Calculated properties

Pt_Ru in a-Ru$_{50}$Ti$_{50}$, average over sites by DFT-r2SCAN (remark: not checked against measurements; a learned potential made the glass; sites were chosen for an easy hop of the host's atom) => E$_{bind}$ to an adjacent Ru vacancy (> 0 for attraction) 0.18 eV, activation barrier for a jump into an adjacent vacant Ru site 0.59 eV
Y on Ru's site in amorphous Ru50Ta50, mean over sites by RPBE on r²SCAN geometries (remark: not checked against measurements; a learned potential made the glass; only 1 site gave a value; sites were chosen for an easy hop of the host's atom) => E$_{bind}$ to an adjacent Ru vacancy (> 0 for attraction) 0.68 eV